First-principles data

Task: estimate the PBE0-D3(BJ) result for the gas-phase reaction SnCl4 + NH3 → SnCl3(NH2) + HCl (remark: not checked against measurements; the saddle lies below the separated products; the barrier from the reactants' complex may be much higher).
Answer: enthalpy of activation at 298 K (one step, relative to separated reactants) 50.5 kJ mol⁻¹ and ΔS^‡ of the elementary step at 298 K and 1 bar, vs. separated reactants -132 J/(mol K)

Q: What does scalar-relativistic r2SCAN give for the arsenic–thallium neutral-atom pair in isolation (lowest-energy state found, μ > 0 for Tl(δ+) polarity)?
A: The electric dipole moment μ(r = 1.4 Å) is 1.36 D, the electric dipole moment μ(r = 1.5 Å) is 1.63 D, the electric dipole moment μ(r = 1.6 Å) is 1.89 D, the electric dipole moment μ(r = 1.8 Å) is 2.36 D, the electric dipole moment μ(r = 2 Å) is 2.80 D and the electric dipole moment μ(r = 2.2 Å) is 1.78 D.

Q: What does LAK on r2SCAN geometries give for an O atom (bonded to 2 In and 1 Ga at 1.86 to 2.14 Å) in a-In–Ga–Zn–O with cation ratio In:Ga:Zn = 4:1:1 (quenched sample no. 4, free of defects) (remark: such values missed their lab check; a learned potential made the glass)?
A: The oxygen-17 quadrupolar coupling C_Q is 5.07 MHz.

Q: What does r2SCAN give for an O atom (bonded to 3 Ga; to 4 Ga without the defect; 3.32 Å from the defect) at interstitial H (charge +1; as a hydroxyl; nearest metals Ga at 2.5 Å, Ga at 2.6 Å, Ga at 2.9 Å, Ga at 3.0 Å and Ga at 3.3 Å) in amorphous-phase Ga₂O₃ (remark: such values missed their lab check; a learned potential made the glass)?
A: The oxygen-17 quadrupolar coupling C_Q is 2.80 MHz and the asymmetry parameter η of the electric field gradient tensor is 0.86.

Q: What does PBEsol on HSE06 geometries give for interstitial H complexed with a P substitutional on Si (Hᵢ–P_Si) in zinc-blende Si₀.₅Ge₀.₅ (an ordered alloy, charge +1, spin 1/2, about C3v symmetry, nucleus: P with 1 H at 1.50 Å and 3 Ge at 2.37 to 2.38 Å, part of the defect, 3.35 Å from the atom with the most spin) (remark: this charge is never the stable one)?
A: The Voronoi spin population of the atom is 0.148 electrons.

Q: What does B2GP-PLYP-D3(BJ)//ωB97X-D3(BJ) give for the gas-phase dissociative electron attachment e⁻ + AlH2(SH) → AlH2⁻ + SH (remark: not checked against measurements)?
A: The 0 K thermochemical threshold energy is 3.14 eV.

Q: What does r2SCAN+rVV10 give for one H2 molecule in amorphous Si4O5N2 (at one cell's lowest site, centred 2.76 Å from the nearest atom of the undisturbed glass, closest contact H to O 2.45 Å) (remark: not checked against measurements; a learned potential made the glass)?
A: The solution energy E_sol (gas-phase reference, negative = bound) is -0.11 eV and the vibrational zero-point contribution to the solution energy E_sol is 0.09 eV.

Task: estimate the ωB97M-V//ωB97X-D3(BJ) result for ReH⁻ formation by electron attachment to gas-phase ReH₂ with loss of a neutral hydrogen atom (remark: not checked against measurements; a ground state's spin is unsure).
Answer: 0 K thermochemical threshold energy 1.74 eV

Task: estimate the ωB97M-V//ωB97X-D3(BJ) result for the gas-phase dissociative ionization e⁻ + ClO3F → ClO2F + O⁺ + 2 e⁻ (remark: not checked against measurements).
Answer: 0 K thermochemical threshold energy 15.91 eV

Q: What does HISS + transition-state theory with a kT/h prefactor give for an N vacancy near the interface of a Si₃N₄ layer on the polar faces of GaN (1.4 Å into the GaN from interface 1, the Ga face, (0001), of GaN against Si3N4, total charge +2, reaction: H in the N vacancy → the vacancy + H on a nearby anion) (remark: one path at one site in one model; not checked against measurements)?
A: The order of magnitude, log10(k/s⁻¹), of the forward rate with zero-point vibrational energy correction at 125 °C is -20.3, the order of magnitude, log10(k/s⁻¹), of the forward rate with zero-point vibrational energy correction at 400 °C is -6.5, the log10 k_−1 (k_−1 in s⁻¹, reverse step, ZPE-corrected) at 125 °C is -5.0 and the log10 k_−1 (k_−1 in s⁻¹, reverse step, ZPE-corrected) at 400 °C is 2.5.

Q: What does r2SCAN ΔSCF give for substitutional Se complexed with substitutional B (SeSi–BSi) in c-silicon (charge +1, atom: B with 3 Si at 2.08 Å and 1 Se at 2.46 Å, part of the defect) (remark: such values missed their lab check, which had only other elements; one k-point can split like atoms by about 0.3 eV; less sure, as charge may have moved towards the hole)?
A: The B 1s core-level binding energy shift relative to substitutional B on the Si site in charge state -1 is 1.70 eV and the final-state contribution to the B 1s core-level shift relative to B on the Si site in charge state -1 is -0.04 eV.

Task: estimate the HSE06 result for missing O atom with Cl added, near the boundary of amorphous SiO₂ on amorphous InGaZnO₄ (model 2) (depth in a-InGaZnO₄ = 0.5 Å, relative to interface 2) (remark: one site in one model; the defect moves or rebonds away from this site; a lower structure may be missing; includes a wider rearrangement of the stack; not checked against measurements).
Answer: binding energy with respect to atomic Cl (positive = exothermic binding) at E_F = E_V of amorphous InGaZnO₄ 0.50 eV, energy required to remove the Cl atom to a free atom, with the Fermi level at midgap of amorphous InGaZnO₄ 1.81 eV and energy required to remove the Cl atom to a free atom, with the Fermi level at the CBM of amorphous InGaZnO₄ 3.12 eV

Task: estimate the RPBE on r2SCAN+rVV10 geometries result for one Al atom on free-standing pristine monolayer 1T-PtS2 (remark: not checked against measurements).
Answer: permeation barrier across the sheet, referenced to the lowest-energy site 2.68 eV

Task: estimate the PBE0-D4//rev-vdW-DF2 result for gaseous In3(C2H6Sb)3(Me)6 in the saturated vapor over solid In3(C2H6Sb)3(Me)6 (C2H6Sb has SMILES [CH3][Sb-][CH3]) (molecular solid, space group: P21/c, formula units per primitive cell: 4) (remark: the same calculation in rev-vdW-DF2 missed its lab check on differences between like compounds; melting and decomposition are ignored; this method overstates metal-organics' vapor pressures, on average over tenfold; a very soft mode may overstate the entropy and pressure).
Answer: equilibrium mole fraction at the temperature corresponding to a vapor pressure of 1 mmHg 1

Q: What does PBEsol give for Cu self-diffusion along the coincidence interface of Cu(111) with Al-terminated α-Al2O3(0001) (matched at 13:4 surface cells, rotated by 13.9°, Al2O3 strained by -4.2% and -4.2%) (remark: the same calculation in r2SCAN missed its lab check; an idealized interface; metastable, as the host can rebuild around the defect; the cell's two interfaces act on each other across the thin layer)?
A: The activation energy for diffusion along [1̄01] (including any defect formation energy) is 1.26 eV, the activation energy for diffusion along [12̄1] (including any defect formation energy) is 1.26 eV and the activation energy in the easiest direction minus the bulk value is -0.81 eV.

Q: What does HSE06 on r2SCAN geometries give for a Zn atom (bonded to 4 O; 3.98 Å from the defect) at an O vacancy holding one H (charge -1; as H on metal; the missing O was bonded to 3 In and 1 Zn; nearest metals Zn at 1.8 Å, In at 2.2 Å, In at 2.7 Å, In at 2.8 Å and In at 3.4 Å) in amorphous In-Ga-Zn oxide (In:Ga:Zn = 2:1:1) (remark: such values missed their lab check; a learned potential made the glass; it may ionize in a larger cell; metals trap two of the electrons, and in HSE06 such forms are almost never as stable as charge +1)?
A: The ⁶⁷Zn quadrupolar coupling constant C_Q is -23.2 MHz.